DFT results

When Cd2Cl2S in I-4m2 is calculated with r2SCAN+D4, the average volume per atom is 26.9 Å^3/atom.
We ran r2SCAN on Cd14Y2Zn3 in R-3m (spin-unpolarized) and found that its average volume per atom is 20.8 Å^3/atom.